When Hg₄Au₃AgSeS₃ (P1, No. 1) is calculated with DFT-PBEsol, the average distance d_avg from Se to the 3 nearest atoms is 2.476 Å.

When Au4As4SeS3 (P1) is calculated with HSE06+D3, the average distance d_avg from Se to the 3 nearest atoms is 2.472 Å.

We ran r2SCAN+D3(BJ) on In₂Se₅ (C2/m, No. 12) and found that its average distance d_avg from Se to the 3 nearest atoms is 2.656 Å.

When Au₂N₄TeSe (P1, No. 1) is calculated with r2SCAN+D3(BJ), the average distance d_avg from Se to the 3 nearest atoms is 2.489 Å.

When ordered GaSe₀.₁₂₅S₀.₈₇₅ (Cm, No. 8) is calculated with r2SCAN+D3(BJ), the average distance d_avg from Se to the 3 nearest atoms is 2.423 Å and the average distance d_avg from S to the 3 nearest atoms is 2.331 Å.

We ran r2SCAN+D3(BJ) on TaMo2Se6 (Cm) and found that its average distance d_avg from Se to the 3 nearest atoms is 2.547 Å.

We ran r2SCAN+D3(BJ) on PtHf₂S₂Se₄ (Cm, No. 8) and found that its average distance d_avg from Se to the 3 nearest atoms is 2.619 Å.

We ran r2SCAN+D3(BJ) on TaAlSe₂S₂ (P1̄, No. 2) and found that its average distance d_avg from Se to the 3 nearest atoms is 2.557 Å.

We ran r2SCAN+D3(BJ) on W₄S₆TeSe (Pm, No. 6) and found that its average distance d_avg from Se to the 3 nearest atoms is 2.534 Å and its average distance d_avg from Te to the 3 nearest atoms is 2.707 Å.

When Ga₄Se₃STe₂ (Cm, No. 8) is calculated with DFT-r2SCAN, the average distance d_avg from Se to the 3 nearest atoms is 2.456 Å and the average distance d_avg from S to the 3 nearest atoms is 2.337 Å.

When In₂SeS₄ (C2/m, No. 12) is calculated with r2SCAN+D3(BJ), the average distance d_avg from Se to the 3 nearest atoms is 2.577 Å and the average distance d_avg from S to the 3 nearest atoms is 2.520 Å.

We ran r2SCAN+D3(BJ) on TiSn₂S₄Se₂ (C2/m, No. 12) and found that its average distance d_avg from Se to the 3 nearest atoms is 2.610 Å.